We ran rev-vdW-DF2 on C2H2_ads on rhodium (211) and found that its shortest bond from adsorbate C to surface Rh is 2.07 Å, its C-H bond length within the adsorbate is 1.10 Å and its C-C bond length within the adsorbate is 1.43 Å.